RPBE ΔSCF on r2SCAN+rVV10 geometries gives a surface Ti atom (bonded to H and 5 N; 0.1 Å below the adsorbate-free surface's top heavy atom; one of 2 alike) beside intact adsorbed trisilylamine on clean TiN(100) (surface coverage 0.86 nm⁻²) (remark: its lab check passed, but had no case like this; at best metastable, as a reacted form is lower) a ΔE_B(Ti 2p3/2) relative to the substrate line of 0.06 eV.
PBEsol ΔSCF on r2SCAN+rVV10 geometries predicts that a surface Ti atom (bonded to H and 7 Si, and to C and Al of the adsorbate; 0.1 Å above the adsorbate-free surface's top heavy atom) beside intact adsorbed AlMe2Cl on bare TiSi2 (001) substrate (C54 phase) (surface coverage 0.64 nm⁻²) (remark: its lab check passed, but had no case like this; the thin slab distorts; the surface is metastable, as it has a lower form; at best metastable, as a reacted form is lower) has a ΔE_B(Ti 2p3/2) relative to the substrate line of 0.65 eV.